CdZn3O4 (P3m1) / GGA-PBEsol / lowest optical phonon frequency at Γ (imaginary shown as negative) 43.38 cm-1
tetragonal ordered SnS<sub>0.5</sub>Te<sub>0.5</sub> (No. 123), at a pressure of 0.5 GPa / r2SCAN meta-GGA / lowest optical phonon frequency at Γ (imaginary shown as negative) -130.0 cm-1
Fe1 H2 O2, sheet, in-plane ε<sub>xx</sub> = ε<sub>yy</sub> = +0.5% / DFT-LDA / lowest optical phonon frequency at Γ (imaginary shown as negative) 250.1 cm-1
tetragonal Fe1 O2 Pb1 (No. 123) / GGA-PBEsol / lowest optical phonon frequency at Γ (imaginary shown as negative) -262.8 cm-1
ZrGeSi4N8 (R3m) / PET-MAD-S 1.6 (machine-learned potential) / lowest optical phonon frequency at Γ (imaginary shown as negative) 113.9 cm-1
KScO2 (R-3m), +0.8% biaxial strain in the (0001) plane / MACE-MPA-0 (machine-learned potential) / lowest optical phonon frequency at Γ (imaginary shown as negative) 113.4 cm-1
CuAu-ordered Ga<sub>0.5</sub>Al<sub>0.5</sub>As / GGA-PBE / lowest optical phonon frequency at Γ (imaginary shown as negative) 86.28 cm-1
trigonal Nb2 P3 Ta1 (No. 164) / PET-OMAD-S (machine-learned potential) / lowest optical phonon frequency at Γ (imaginary shown as negative) -71.41 cm-1
In2GaPSb2 (P3m1) / r²SCAN+D4 / lowest optical phonon frequency at Γ (imaginary shown as negative) 36.66 cm-1
LiNa2CuS2 (P-6m2) / GGA-PBEsol / lowest optical phonon frequency at Γ (imaginary shown as negative) 88.05 cm-1
tetragonal Au3 Sn1 (No. 139) / r2SCAN meta-GGA / lowest optical phonon frequency at Γ (imaginary shown as negative) 62.95 cm-1
gupeiite (Fe<sub>3</sub>Si) / MACE-MPA-0 (machine-learned potential) / lowest optical phonon frequency at Γ (imaginary shown as negative) 191.6 cm-1
rhombohedral Co2 Pt2 Sb1 Sn1 (No. 160) / PET-OMat-S (machine-learned potential) / lowest optical phonon frequency at Γ (imaginary shown as negative) 36.50 cm-1
Ba2BiSbO6 (R-3), +1.6% biaxial strain in the (10-10) plane / WC / lowest optical phonon frequency at Γ (imaginary shown as negative) 52.43 cm-1
tetragonal Ca1 Hf2 O6 Sr1 (No. 99) / MACE-MPA-0+D3(BJ) (machine-learned potential) / lowest optical phonon frequency at Γ (imaginary shown as negative) -66.49 cm-1
orthorhombic Mo3 Nb1 (No. 65) / SevenNet-l3i5 (machine-learned potential) / lowest optical phonon frequency at Γ (imaginary shown as negative) 73.14 cm-1
rhombohedral Li1 Sb1 Te2 (No. 166) / PET-MAD-S 1.6 (machine-learned potential) / lowest optical phonon frequency at Γ (imaginary shown as negative) 14.69 cm-1
cubic K2 O6 Ta1 V1 (No. 225) / GGA-PBEsol / lowest optical phonon frequency at Γ (imaginary shown as negative) -288.8 cm-1 / Δn (n<sub>e</sub> − n<sub>o</sub>) 0.000
hexagonal Ag1 Au1 O4 Y2 (No. 187) / GGA-PBEsol / lowest optical phonon frequency at Γ (imaginary shown as negative) 29.44 cm-1
InGa3TeSe3 (P3m1), at 6 GPa / PBE+D3(BJ) / lowest optical phonon frequency at Γ (imaginary shown as negative) 31.46 cm-1
hexagonal Ba2 H3 N1 S6 (No. 189) / MACE-MPA-0 (machine-learned potential) / lowest optical phonon frequency at Γ (imaginary shown as negative) -64.52 cm-1
tetragonal ordered GeS<sub>0.8</sub>Se<sub>0.2</sub> (No. 139) / PET-OMat-S (machine-learned potential) / lowest optical phonon frequency at Γ (imaginary shown as negative) -127.6 cm-1
cubic Cr1 Si2 (No. 225) / MACE-MPA-0 (machine-learned potential) / lowest optical phonon frequency at Γ (imaginary shown as negative) 282.0 cm-1
rhombohedral Na2 Nb1 O6 Ta1 (No. 146), +1.5% (0001) biaxial strain, out-of-plane dimension fixed / GGA-PBE / lowest optical phonon frequency at Γ (imaginary shown as negative) 133.2 cm-1